First-principles data

* AlSc in Pm-3m, No. 221, free-standing (100) nanofilm (thickness 0.84 nm), 5 atomic layers thick, Al-terminated top and bottom, current in the [010] direction at 300 K, site-projected within atomic spheres: r2SCAN meta-GGA ballistic conductance projected onto layer 1 from the top (Al), normalised to the total 7.3 %, ballistic conductance projected onto layer 2 from the top (Sc), normalised to the total 40.1 %, ballistic conductance projected onto layer 3 from the top (Al), normalised to the total 5.2 %
* Al3Ni2 in P-3m1, No. 164, free-standing [2-1-10] NW (diameter 1.15 nm), 31 atoms per unit cell, composition Al19Ni12, T = 300 K, transport along the wire axis, projected onto atomic spheres: r2SCAN meta-GGA proportion of the total ballistic conductance G_bal on atoms with reduced coordination 67.0 %
* Al3Ru2 in I4/mmm, No. 139, free-standing (001) nanofilm (thickness 2.14 nm), 15 atomic layers thick, Al surface and Ru subsurface layers 1.26 Å apart on each side before relaxation, [010] transport at 300 K, resolved by projection onto atom-centered spheres: r2SCAN meta-GGA ballistic conductance projected onto layer 7 from the top (Ru), normalised to the total 16.0 %, ballistic conductance projected onto layer 8 from the top (Al), normalised to the total 0.8 %
* Co in P63/mmc, free-standing 1.19 nm thick (0001) film, 6 atomic layers, with 9.6 H atoms/nm² adsorbed in an ordered layer on the top face, 300 K, current along [11-20], by projection on atomic spheres: DFT (PBEsol) G_ads/G_total (ballistic, adsorbed H) 0.3 %, G_layer/G_total (ballistic, layer 1 from the top) 19.8 %, G_layer/G_total (ballistic, layer 2 from the top) 14.1 %, G_layer/G_total (ballistic, layer 3 from the top) 16.1 %, G_layer/G_total (ballistic, layer 4 from the top) 17.3 %, G_layer/G_total (ballistic, layer 5 from the top) 13.5 %
* ZrSi2 in Cmcm, free-standing 1.91 nm thick (110) film, 32 atomic layers, both faces Si-terminated and cut 0.37 Å above the next Si layer, 300 K, current along [001], by projection on atomic spheres: r2SCAN meta-GGA ballistic conductance projected onto layer 7 from the top (Si), normalised to the total 1.3 %, ballistic conductance projected onto layer 8 from the top (Si), normalised to the total 1.0 %, ballistic conductance projected onto layer 9 from the top (Si), normalised to the total 1.7 %, ballistic conductance projected onto layer 10 from the top (Zr), normalised to the total 4.6 %, ballistic conductance projected onto layer 11 from the top (Zr), normalised to the total 4.4 %, ballistic conductance projected onto layer 12 from the top (Si), normalised to the total 0.9 %
* iridium in Fm-3m, No. 225, free-standing (111) nanofilm (thickness 3.11 nm), 14 atomic planes, ordered array of 7.8 N adatoms per nm² on the upper surface, at 300 K, current flow in the [10-1] direction, resolved by projecting onto atom-centered spheres: r2SCAN meta-GGA (remark: the adsorbed layer is unstable against desorbing as molecules) G_layer/G_total (ballistic, layer 12 from the top) 6.5 %, G_layer/G_total (ballistic, layer 13 from the top) 7.8 %, G_layer/G_total (ballistic, layer 14 from the top) 9.3 %
* scandium trialuminide in Pm-3m, No. 221, free-standing (110) nanofilm (thickness 1.3 nm), 9 atomic layers, Al-terminated on both sides, ordered N adlayer of 4.2 atoms/nm² on the top surface, T = 300 K, transport along [001], projected onto atomic spheres: r2SCAN meta-GGA ballistic conductance projected onto layer 6 from the top (Al + Sc), normalized to the total 18.3 %, ballistic conductance projected onto layer 7 from the top (Al), normalised to the total 5.0 %, ballistic conductance projected onto layer 8 from the top (Al + Sc), normalized to the total 21.4 %, ballistic conductance projected onto layer 9 from the top (Al), normalised to the total 7.4 %
* platinum dialuminide in Fm-3m, No. 225, free-standing [100] NW (diameter 0.82 nm), 18 atoms per unit cell, composition Al12Pt6, T = 300 K, transport along the wire axis, projected onto atomic spheres: r2SCAN meta-GGA proportion of the total ballistic conductance G_bal on atoms with reduced coordination 83.0 %
* Re in P63/mmc, free-standing 1.25 nm diameter [2-1-10] nanowire, 23 atoms per repeat, 300 K, current along the wire, by projection on atomic spheres: r2SCAN meta-GGA proportion of the total ballistic conductance G_bal on atoms with reduced coordination 70.0 %
* Os2Al3 in I4/mmm, free-standing 0.75 nm diameter [100] nanowire, 10 atoms per repeat, as Al6Os4, 300 K, current along the wire, by projection on atomic spheres: r2SCAN meta-GGA (remark: magnetic here, unlike the bulk, perhaps spuriously; functionals differ widely on its moments; another spin state competes; another spin state is nearly tied, and may conduct very differently) proportion of the total ballistic conductance G_bal on atoms with reduced coordination 99.0 %
* copper dialuminide in I4/mcm, No. 140, free-standing (110) nanofilm (thickness 3.11 nm), atomic layers: 29, termination: Al on both faces, as-cut spacing to next Al layer: 1.35 Å, adsorbate: ordered O on top face, coverage: 4.9 atoms/nm², temperature: 300 K, transport direction: [001], projection: atomic spheres: r2SCAN meta-GGA ballistic conductance projected onto layer 24 from the top (Al), normalised to the total 1.6 %, ballistic conductance projected onto layer 25 from the top (Al), normalised to the total 3.1 %, ballistic conductance projected onto layer 26 from the top (Al), normalised to the total 1.4 %, ballistic conductance projected onto layer 27 from the top (Cu), normalised to the total 7.5 %, ballistic conductance projected onto layer 28 from the top (Al), normalised to the total 1.3 %, ballistic conductance projected onto layer 29 from the top (Al), normalised to the total 3.2 %
* AlMo3 in Pm-3n, No. 223, free-standing [100] NW (diameter 0.97 nm), 24 atoms per unit cell, composition Al6Mo18, T = 300 K, transport along the wire axis, projected onto atomic spheres: r2SCAN meta-GGA (remark: magnetic here, unlike the bulk, perhaps spuriously; functionals differ widely on its moments) proportion of the total ballistic conductance G_bal on atoms with reduced coordination 82.0 %